Within PBEsol ΔSCF on r2SCAN+rVV10 geometries, a C atom (in C2H5Zn; bonded to 2 H, C and Zn) of reacted ZnEt2 (split into C2H5Zn (on O) and C2H5 (on Al)) on bare α-Al2O3(0001) (coverage 0.73 per nm²) (remark: not checked against measurements; other products may be lower) is found to have a core-level C 1s binding-energy shift (relative to C bonded to 2 H, C and Zn in gaseous ZnEt2) of -0.64 eV.
A C atom (in C5H7CuO2; bonded to O and 2 C; one of 2 alike) of the adsorbed product of the step Cu(acac)2 → Cu(acac)* + acac* on bare (0001)-oriented ruthenium surface (surface coverage 0.99 nm⁻²) was studied in r2SCAN ΔSCF on r2SCAN+rVV10 geometries (remark: not checked against measurements; the product may have lower forms), where its E_B(C 1s) + Φ(adsorbate-free surface) − E_B(C 1s of C bonded to 4 H in gas-phase CH₄) equals -0.01 eV, its C 1s BE shift due to initial-state effects, relative to C with bonds to 4 H in CH₄ vapor, with the adsorbate-free surface's WF added equals 4.68 eV and its C 1s binding-energy shift due to final-state effects, relative to carbon bonded to 4 hydrogen atoms in gaseous CH₄, after adding the work function of the surface without adsorbates equals -4.69 eV.
A C atom (in C4F6; bonded to F and 2 C, and to Si of the surface) of reacted hexafluorobutadiene (turned into C5H3F6 (with CH3 from the slab, on Si)) on α-cristobalite SiO2(101) with 2.4 OSiMe3 and 2.4 OH per nm² (coverage 0.61 per nm²) was studied in HSE06 ΔSCF on r2SCAN+rVV10 geometries (remark: not checked against measurements; one of several forms of this termination; other products may be lower), where its core-level C 1s binding-energy shift (relative to C bonded to 2 C and F in gaseous C4F6) equals -2.14 eV.
A C atom (in C3H12HfN3; bonded to 3 H and N) of the adsorbed product of the step N-Hf(NH2)(NEtMe)2* + NH3 → N-Hf(NH2)2(NEtMe)* + HNEtMe (earlier: Hf(NEtMe)4 binds at N-H and loses NEtMe as HNEtMe, then NH3 replaces the grafted group's NEtMe with NH2, releasing HNEtMe) on β-Si₃N₄ (0001) with surface densities of 6.0 nm⁻² for NH₂ and 6.0 nm⁻² for NH (surface coverage 0.67 nm⁻²) was studied in PBEsol ΔSCF on r2SCAN+rVV10 geometries (remark: not checked against measurements; the product may have lower forms), where its E_B(C 1s) − E_B(C 1s of C bonded to 3 H and one N in gaseous TEMAH) equals -1.26 eV.
Within PBEsol ΔSCF on r2SCAN+rVV10 geometries, a C atom (in C9H24N3Zr; bonded to 3 H and C; one of 3 alike) of the adsorbed product of the step O-H* + Zr(NEtMe)4 → O-Zr(NEtMe)3* + HNEtMe on hydroxyl-covered monoclinic ZrO₂(-111) with a bridging OH density of 4.5 × 10¹⁴ cm⁻² (surface coverage 0.75 nm⁻²) (remark: not checked against measurements; the product may have lower forms) is found to have a core-level C 1s binding-energy shift (relative to C bonded to 3 H and C in gaseous Zr(NEtMe)4) of -0.87 eV.
Within r2SCAN ΔSCF on r2SCAN+rVV10 geometries, a C atom (in CH3; bonded to 3 H, and to Si of the surface) of reacted AlMe2Cl (split into CH3AlCl2 (with Cl from the slab, with no bond to the surface) and CH3 (on Si)) on Cl-terminated Si(100)-(2×1) (one Cl per dimer atom) (surface coverage 0.85 nm⁻²) (remark: not checked against measurements; other products may be lower) is found to have a C 1s binding energy shift relative to C bonded to 3 H and Al in gas-phase AlMe2Cl of -0.46 eV, an initial-state part of the C 1s shift (relative to C bonded to 3 H and Al in gaseous AlMe2Cl) of 1.63 eV and a final-state (screening) part of the C 1s shift (relative to C bonded to 3 H and Al in gaseous AlMe2Cl) of -2.09 eV.
Within r2SCAN ΔSCF on r2SCAN+rVV10 geometries, a C atom (in C2CoNO3; bonded to O and Co) of reacted Co(CO)3(NO) (split into C2CoNO3 (on Al and Ru) and CO (on Ru)) on bare RuAl(110) (coverage 1.00 per nm²) (remark: not checked against measurements; other products may be lower) is found to have a C 1s core-electron binding energy shift (ΔCEBE) from the C with bonded neighbours O and Co in Co(CO)₃(NO) vapour, once the pre-adsorption work function is added to the surface value of -3.36 eV, an initial-state part of the C 1s shift (relative to C bonded to O and Co in gaseous Co(CO)3(NO), after adding the adsorbate-free surface's work function) of -0.59 eV and a final-state (screening) part of the C 1s shift (relative to C bonded to O and Co in gaseous Co(CO)3(NO), after adding the adsorbate-free surface's work function) of -2.77 eV.
A C atom (in C14H17Ru; bonded to C and Ru, and to 3 Ir of the surface) of reacted Ru(EtCp)2 (split into C14H17Ru (on Ir) and H (on Ir)) on bare Ir(111) (coverage 0.98 per nm²) was studied in r2SCAN ΔSCF on r2SCAN+rVV10 geometries (remark: not checked against measurements; other products may be lower), where its shift in carbon 1s binding energy from that of carbon bonded to H, 2 C and Ru in gaseous bis(ethylcyclopentadienyl)ruthenium, 1.43, 1.43 and 2.18 Å from its non-hydrogen neighbors, once the adsorbate-free surface's work function is added equals -0.13 eV, its initial-state part of the C 1s shift (relative to C bonded to H, 2 C and Ru in gaseous Ru(EtCp)2, 1.43, 1.43 and 2.18 Å from its heavy neighbours, after adding the adsorbate-free surface's work function) equals 2.99 eV and its final-state (screening) part of the C 1s shift (relative to C bonded to H, 2 C and Ru in gaseous Ru(EtCp)2, 1.43, 1.43 and 2.18 Å from its heavy neighbours, after adding the adsorbate-free surface's work function) equals -3.12 eV.